First-principles data

Q: What does DFT-r2SCAN give for tetragonal ZrTiNi2Cu2Al2 (P-4m2, no. 115)?
A: The mean atoms-in-molecules (AIM) basin volume for Zr is 13.3 Å³, the mean atoms-in-molecules (AIM) basin volume for Ti is 9.8 Å³, the mean atoms-in-molecules (AIM) basin volume for Ni is 17.6 Å³, the mean atoms-in-molecules (AIM) basin volume for Cu is 16.2 Å³ and the mean atoms-in-molecules (AIM) basin volume for Al is 9.4 Å³.